Simulation summary

DFT-r2SCAN predicts that lithium metatantalate (R3c, rhombohedral) (structure type LiNbO$_3$, shear plane (01$\bar{1}$2), shear direction [01$\bar{1}$$\bar{1}$], other σ$_{ij}$ = 0) has a d(Li–O) of the most stretched bond at shear strain γ = 14% of 2.214 Å, a d(Li–O) of the most stretched bond at shear strain γ = 14.9% of 2.231 Å and a d(Li–O) of the most stretched bond at shear strain γ = 15.8% of 2.248 Å.